| Crystal | System | Theory | Remark | Result |
|---|---|---|---|---|
| bare Ir(111) surface | reaction BuSH → SBu* + H* (by S-H scission; BuSH = butanethiol), 1.02 nm² periodic slab, gas held at 10 Pa | transition-state theory on rev-vdW-DF2//r2SCAN+rVV10 | this method missed its lab check on sticking probabilities | Arrhenius activation energy of the reaction from the adsorbed state at 250 °C 0.12 eV; log10 of the forward rate constant from the adsorbed state (s⁻¹) at 250 °C 11.8; decadic logarithm of the reverse reaction rate constant, k in s⁻¹, at 250 °C 4.2; decadic logarithm of the reaction probability per incident molecule at 250 °C 0.0 |
| Te substituting for P in free-standing puckered monolayer black phosphorus | - | hybrid DFT (HSE06) | a charge is only barely stable; such values missed their lab check | trap level E_t − E_v (0/-) 1.58 eV; trap depth E_c − E_t (0/-) 0.01 eV; vacuum-aligned ε(0/-1) -3.88 eV |
| a single Ni adatom on one layer of pseudomorphic Ni on Ru(0001) | - | transition-state theory on r2SCAN+rVV10 with PBEsol's prefactor | not checked against measurements; it's partly embedded in the top layer; the added element's arrangement is assumed; the prefactor is assumed, and may be tenfold off | exchange rate per path with a surface atom at 25 °C 3.3e+07 s⁻¹; exchange rate per path with a surface atom at 100 °C 3.7e+08 s⁻¹; exchange rate per path with a surface atom at 250 °C 5.9e+09 s⁻¹; exchange rate per path with a surface atom at 400 °C 2.8e+10 s⁻¹ |
| non-crystalline In–Ga–Zn oxide with [In]:[Ga]:[Zn] = 1:3:6 | O atom (of a hydroxyl; neighbours Zn at 1.98 Å (which has 4 O), In at 2.13 Å (5 O); H at 0.970 Å; 0.97 Å from the defect) at an O vacancy holding two H (charge +2; as one H on metal and a hydroxyl; the missing O was bonded to 1 Ga and 3 Zn; nearest metals Ga at 1.8 Å, Zn at 2.1 Å, Zn at 2.3 Å, Zn at 2.8 Å and Zn at 3.3 Å) | HSE06 on r2SCAN geometries | such values missed their lab check; a learned potential made the glass; the structure isn't a minimum in HSE06; the sign means little, as η is near 1 | ¹⁷O C_Q 7.56 MHz; asymmetry η_Q of the quadrupole coupling tensor 0.87 |
| a free-standing (111) film of 3 cation layers cut from non-polar orthorhombic (Pbcn) Hf0.5Zr0.5O2 | indexed on a 4.9 × 5.7 × 5.2 Å cell, Hf and Zr in alternate planes, bare | PBEsol on r2SCAN+rVV10 geometries | not checked against measurements | E(parent bulk) − E(monoclinic P21/c bulk) 146.2 meV per cation |
| symmetric tilt grain boundary on the (1 0 11) plane about the [010] axis in WSi2 (C11b structure) | - | DFT (r2SCAN) | not checked against measurements | W_sep 3.50 J/m² |
| amorphous Al2O3 with 7.2 OH/nm² | reaction O-H* + SiH3(nBu) → O-SiH2(nBu)* + H2 (SiH3(nBu) = butylsilane), supercell area of 1.11 nm² | optB88-vdW//r2SCAN+rVV10 | not checked against measurements; one patch of a glass that a learned potential made; the slab has a lower form | E(adsorbed products) − E(separated reactants) -1.31 eV; reaction energy from the separated reactants to the separated products -1.17 eV; by-product desorption energy 0.14 eV |
| amorphous TiO2 with 4.1 OH/nm² | reaction Ru(tmm)(CO)3 → Ru(tmm)(CO)2* + CO (Ru(tmm)(CO)3 = tricarbonyl(trimethylenemethane)ruthenium) at a full inhibitor layer of (dimethylamino)trimethylsilane (bound by SiMe3(NMe2) + H* → SiC3H9* + C2H7N; 3.4 per nm²), less one molecule per cell,, 1.46 nm² periodic slab, gas held at 10 Pa | transition-state theory on HSE06-D3(BJ)//r2SCAN+rVV10 | not checked against measurements; one patch of a glass that a learned potential made; with estimated vibrations | log10 of net reaction events per site per second at 150 °C, disregarding competing reactions -15.8; log10 of net reaction events per site per second at 250 °C, disregarding competing reactions -12.9; log10 of net reaction events per site per second at 350 °C, disregarding competing reactions -11.0 |
| wurtzite Al0.75Sc0.25N with Y on 8.33% of the cation sites | (0001) film at -1% biaxial strain, one quasi-random Al32Sc12Y4N48 cell, lowest unconstrained path found for polarization reversal in 48 formula units | r2SCAN+rVV10 | - | volume per cation at the transition state 23.66 Å³; saddle-point c/a ratio 1.590; calculated energy gap (at the transition state) 3.6 eV |
| SiF2 adsorbed on amorphous SiO2 with 4.1 OH per nm² | coverage 0.69 per nm², reacted: its Si on 1 O and 1 Si, inserted into a surface bond, and in the surface 1 Si-O bond opened | HSE06-D3//r2SCAN+rVV10 | the same calculation in r2SCAN+rVV10 missed its lab check; one small patch, and a learned potential made the glass; the surface is metastable, as it has a lower form; other products may be lower | energy of reactive adsorption from the gas phase, negative for exothermic adsorption -1.75 eV |
| threefold-coordinated (sp²) amorphous BN | one NH3 molecule, energetically preferred site in one glass model, centered 1.93 Å from the nearest atom of the unperturbed network, closest approach N–B at 1.58 Å, guest at rest | r2SCAN+rVV10 | the glass is a bond-switching model; bonds of the glass change; for the intact gas, which may also react with the glass | highest harmonic vibrational wavenumber of the guest in the rigid glass 3420 cm⁻¹; 2nd highest harmonic eigenfrequency of the guest with the glass immobilised 3110 cm⁻¹; harmonic vibrational frequency of the guest's 3rd highest mode with the glass atoms frozen 3090 cm⁻¹; 4th highest harmonic normal-mode frequency of the gas species with the glass network fixed 1660 cm⁻¹; 5th highest harmonic normal-mode frequency of the gas species with the glass network fixed 1590 cm⁻¹; 6th highest harmonic normal-mode frequency of the gas species with the glass network fixed 1410 cm⁻¹ |
| TiN(001)/a-ZrO2/TiN(001) stack with 5.2 extra O atoms per nm² | O atom (bonded to 1 Ti at 1.77 Å and 1 Zr at 2.01 Å with an angle of 137°; 2.0 Å into the amorphous ZrO2 from the electrode's outer plane) in a stack | LAK ΔSCF on r2SCAN geometries | atoms' shifts narrowly missed their lab check; one small model of the interface; the oxide's binding energies are probably too high | O 1s binding energy relative to the Fermi level, calibrated to one measured line 529.72 eV |
| bromellite (BeO) | hydrogen at an interstitial site, global-minimum configuration found for each charge state | hybrid DFT (HSE06) | not checked against measurements | lowest of the three principal elastic dipole components, charge -1, Fermi level pinned to the VBM (positive = lattice dilation) 8.4 eV; elastic dipole P_mid (intermediate eigenvalue, positive for outward expansion of the crystal), charge -1, E_F = VBM 10.0 eV; maximum principal elastic dipole, charge -1, E_F − E_VBM = 0 (positive for expansion) 10.0 eV |
| non-crystalline In–Ga–Zn oxide with [In]:[Ga]:[Zn] = 3:1:2 | H atom (of a hydroxyl; nearest O at 0.970 and 2.21 Å; its O has In at 2.15 Å (which has 6 O), In at 2.17 Å (6 O), Zn at 2.25 Å (5 O)) at interstitial H (charge -1; as a hydroxyl; nearest metals In at 2.6 Å, In at 2.6 Å, Ga at 2.7 Å, Zn at 2.8 Å and In at 3.1 Å) | DFT (r2SCAN) | such values missed their lab check, which had only other elements; a learned potential made the glass; it may ionize in a larger cell; metals trap two of the electrons, and in HSE06 such forms are almost never as stable as charge +1 | quadrupolar coupling C_Q(²H) 0.282 MHz; asymmetry η_Q of the quadrupole coupling tensor 0.05 |
| amorphous Si3N4 surface with 4.3 NH2 nm⁻² and 4.3 NH nm⁻² | reaction RuO4 → RuO4* (in which the surface's Si-N bond parts) at a full inhibitor layer of octylphosphonic acid (bound by OctPO3H2 + NH2* → PC8H18O3* + NH3; 4.3 per nm²), less one molecule per cell,, 1.16 nm² periodic slab, gas held at 10 Pa | transition-state theory on optB88-vdW//r2SCAN+rVV10 | not checked against measurements; a structure isn't fully relaxed; from a constrained structure, not a true saddle; its edge-sharing tetrahedra may be unusually reactive; its electronic state is in doubt; one patch of a glass that a learned potential made; other bonds change too; the final products' energy is unknown; the reference layer relaxed to a lower form; the slab has a lower form; with estimated vibrations | log10 of net reaction events per site per second at 150 °C, disregarding competing reactions -61.9; log10 of net reaction events per site per second at 250 °C, disregarding competing reactions -49.9; log10 of net reaction events per site per second at 350 °C, disregarding competing reactions -41.7 |
| organosilicate glass (SiCOH) with 25% of the bridging O atoms replaced by CH2 (Si32C16O48H32 supercell) | one N2 molecule, lowest-energy solute site in one amorphous cell, centred 2.8 Å from the nearest atom of the solute-free host, minimum solute–host separation r(N–H) = 2.88 Å | r2SCAN+rVV10 | not checked against measurements; the glass is a bond-switching model | incorporation energy E_inc (free-gas reference, negative means bound) -0.24 eV; ZPE correction to E_sol 0.02 eV |